trigonal NaCu₃S₂ (P3̄m1, No. 164) by HSE06 hybrid DFT -> calculated least direct gap 2.41 eV, density 3.47 g/cm³